Crystal; Space group; System; Functional; Remark; Result
Ta4FeCu3; #47; lattice fixed to that of Hf4FeCu3; PBEsol; -; "density of states within about 0.2 eV of the Fermi level 0.736 states/eV per atom; spin polarisation near the Fermi level 33.65 %; largest spin moment on one atom 1.363 μB"
MgRhNiIn; F-43m; -; LDA; -; "density of states within about 0.2 eV of the Fermi level 0.534 states/eV per atom; mean Fermi velocity 4.629 10⁵ m/s"
Sc2Ru3Co; #166; -1% [0001] uniaxial strain; r²SCAN; -; "density of states within about 0.2 eV of the Fermi level 0.733 states/eV per atom; spin polarisation near the Fermi level -24.18 %; largest spin moment on one atom 1.453 μB; orbital moment of the most magnetic element 0.083 μB; energy relative to the unstrained cell 1.244 meV/atom; uniaxial stress, positive in tension -2.412 GPa"
RaCr2Bi2; #139; P = 0.5 GPa; HSE06; -; "density of states within about 0.2 eV of the Fermi level 0.327 states/eV per atom; largest spin moment on one atom 4.002 μB"
HfMn2Zn3; P4/mmm; -; PBEsol; not the ground state; "density of states within about 0.2 eV of the Fermi level 0.561 states/eV per atom; spin polarisation near the Fermi level 5.85 %; largest spin moment on one atom 3.057 μB"
PtPd2Au; #123; +3% equibiaxial strain in (001); HSE12s+SOC; -; "density of states within about 0.2 eV of the Fermi level 0.802 states/eV per atom; mean Fermi velocity 3.961 10⁵ m/s; mean in-plane stress, positive in tension 2.395 GPa"
PdNiGe2; P21/m; at 3 GPa; BEEF-vdW; -; density of states within about 0.2 eV of the Fermi level 0.348 states/eV per atom
Fe6Co2PdNi; #99; -; WC; -; "density of states within about 0.2 eV of the Fermi level 0.862 states/eV per atom; spin polarisation near the Fermi level -48.31 %; largest spin moment on one atom 2.871 μB"
rock-salt TaC; #225; +1.6% equibiaxial strain in (001); rSCAN; -; "density of states within about 0.2 eV of the Fermi level 0.304 states/eV per atom; mean Fermi velocity 9.926 10⁵ m/s; mean in-plane stress, positive in tension 12.82 GPa"
Ir2B3; #194; lattice fixed to that of Co2B3; r²SCAN+rVV10; -; density of states within about 0.2 eV of the Fermi level 0.208 states/eV per atom
Hf2BiAs; #166; -; AM05; -; "density of states within about 0.2 eV of the Fermi level 0.413 states/eV per atom; mean Fermi velocity 4.121 10⁵ m/s; shear modulus (Hill average) 47.58 GPa; Young's modulus (Hill average) 124.9 GPa; elastic constant C11 164.8 GPa; elastic constant C12 72.16 GPa"
Cu2InGa4; #12; +1.5% equibiaxial strain in (100); r²SCAN; -; "density of states within about 0.2 eV of the Fermi level 0.314 states/eV per atom; mean in-plane stress, positive in tension 1.723 GPa"
BaSbAs2; C2/m; +2.25% shear strain between [010] and [100]; HSE06; -; density of states within about 0.2 eV of the Fermi level 0.021 states/eV per atom
HgS; #221; lattice fixed to that of PbS; PBEsol; -; "density of states within about 0.2 eV of the Fermi level 1.216 states/eV per atom; mean Fermi velocity 3.723 10⁵ m/s"
V5S4; #87; +2.4% equibiaxial strain in (100); r²SCAN; -; "density of states within about 0.2 eV of the Fermi level 0.631 states/eV per atom; mean in-plane stress, positive in tension 4.957 GPa"
VSnPtS6; Cm; -; OFR2; -; "density of states within about 0.2 eV of the Fermi level 0.268 states/eV per atom; spin polarisation near the Fermi level 78.59 %; largest spin moment on one atom 1.112 μB"